{"compound": "ThZr3Te", "space_group": "I4/mmm", "system": "(001) surface", "method": "r2SCAN+rVV10", "work function [eV]": 2.6}
{"compound": "tetragonal NaLiHf2Ge2", "space_group": "P-4m2", "method": "PBE", "net moment [μB/atom]": 0.0}
{"compound": "trigonal LaAlN2", "space_group": "P3_121", "system": "(02-21) facet", "method": "r2SCAN+rVV10", "remark": "may be polar", "surface energy [J/m2]": 2.1}
{"compound": "solid solution of 10% Ge in Si grown at 900 °C and containing 10^18.5 B dopant atoms per cm³", "method": "VASP (PBEsol with hybrid band edges)", "log10 of the holes per cm³": 18.50, "acceptor level [eV]": 0.0254, "supersaturation [eV]": -0.315}
{"compound": "ε-Au3In", "system": "(001) facet", "method": "r2SCAN+rVV10", "work function [eV]": 4.9}
{"compound": "Cs2Ag3Te2F", "space_group": "C2/m", "system": "(001) surface", "method": "r2SCAN+rVV10", "ionization energy [eV]": 3.2}
{"compound": "tetragonal CsCeTe4", "space_group": "P4/nbm", "system": "face: (0 0 1)", "method": "r2SCAN+rVV10, with faces that a learned potential relaxed and DFT didn't", "formation energy of a 5 nm particle, from slabs that a learned potential relaxed and DFT didn't [eV per atom]": -1.025}
{"compound": "TiN gate on the HfO2/SiO2 dielectric bilayer (1.8 nm/0.7 nm) with 3 O-plane and 4 contact-plane sites unoccupied and a cap plane containing 1 aluminum and 1 zirconium atoms", "method": "PBEsol", "work of separation [J/m²]": 9.69}
{"compound": "ThRu", "space_group": "Pm-3m", "method": "r2SCAN+rVV10", "density [g/cm³]": 12.53, "energy above competing phases [meV/atom]": 208, "cohesive energy [eV/atom]": 6.88, "states at Fermi level [per eV per atom]": 0.32}
{"compound": "GaSb:Be (N_Be = 10^17.3 cm⁻³, T_growth = 500 °C, anion share = 0.2)", "method": "Our DFT code (r2SCAN)", "remark": "an upper limit", "log10 of the compensating charge per cm³": 12}
{"compound": "D022 TaPd3", "space_group": "I4/mmm", "system": "(101) facet", "method": "r2SCAN+rVV10", "surface energy [J/m2]": 2.7}
{"compound": "defect chalcopyrite ZnGa2Se4", "space_group": "I-4", "system": "atoms: as cut", "method": "G0W0@r2SCAN", "calculated band gap by G0W0 [eV]": 2.95, "measured": "band gap = 2.2 eV (defect chalcopyrite, 298 K, approximate)"}
{"compound": "Cs2ZnH4", "space_group": "P-3m1", "method": "r2SCAN+rVV10", "net moment [μB/atom]": 0.0}
{"compound": "BaI2", "space_group": "Fm-3m", "method": "r²SCAN", "density [g/cm³]": 4.51, "energy above competing phases [meV/atom]": 10, "cohesive energy [eV/atom]": 3.60, "measured": "BaI2 (Pnma): cohesive energy = 237 kcal/mol, or 3.426 eV per atom; BaI2 (orthorhombic, Pnma): density = 5.15 g/cm³ (298 K)"}
{"compound": "gamma-CsPbCl3", "method": "r2SCAN+rVV10", "net moment [μB/atom]": 0.0}
{"compound": "trigonal Al2WO6", "space_group": "P-31m", "system": "(0001) facet", "method": "r2SCAN+rVV10", "semilocal ionisation energy [eV]": 8.91, "semilocal electron affinity [eV]": 6.09}
{"compound": "tetragonal K2PdF4", "space_group": "I4/mmm", "system": "hydrogen in an interstitial position", "method": "the study of a defect (r2SCAN+rVV10, against HSE06's band edges)", "defect's formation energy in mid-gap, under the growth that favours it [eV]": 2.20}
{"compound": "orthorhombic LaLu2Cu4", "space_group": "Immm", "method": "r²SCAN", "density [g/cm³]": 8.74, "energy above competing phases [meV/atom]": 32, "cohesive energy [eV/atom]": 4.23, "states at Fermi level [per eV per atom]": 0.68}
{"compound": "tetragonal Ti2Sb", "space_group": "I4/mmm", "method": "r²SCAN", "energy of formation [eV/atom]": -0.5}
{"compound": "hexagonal ZrReGe", "space_group": "P-62m", "method": "r²SCAN", "energy above competing phases [meV/atom]": -40, "states at Fermi level [per eV per atom]": 0.25}
{"compound": "LaIn3", "space_group": "Pm-3m", "system": "(211) surface", "method": "r2SCAN+rVV10", "surface energy [J/m2]": 0.8}
{"compound": "orthorhombic CdSO4", "space_group": "Cmcm", "system": "gap: HSE06, wavelength: 589, thickness: 500", "method": "an independent-particle absorption spectrum (r2SCAN, shifted to HSE06's gap)", "Abbe number": 67.6}
{"compound": "orthorhombic Rb2SbF5", "space_group": "Cmcm", "method": "HSE06", "calculated least direct gap [eV]": 6.24}
{"compound": "NiAs-type IrTe", "system": "(11-20) facet", "method": "PBE", "surface energy [J/m2]": 0.2}